Calculated properties

Compound  Space group  Theory  Energy relative to the composition-weighted average of LiNaPb2Cl6 and LiNaPb2Br6 in their R3 forms [meV/atom]
BrCl5LiNaPb2  P1  HSE06  0.186
Br4Cl2LiNaPb2  P1  HSE06  3.808